{"compound": "Si(111), with one Cl on each top Si atom, after adsorbing 5.2 Cl per nm²", "system": "1.15 nm² cell", "method": "r2SCAN+rVV10", "remark": "a rebuilt layer, which a real surface needn't reach", "number of broken back bonds per cell": 15}